crystal & theory & atomic volume [Å^3/atom] \\
\hline
zinc-blende gallium antimonide & DFT (LDA) & 27.6 \\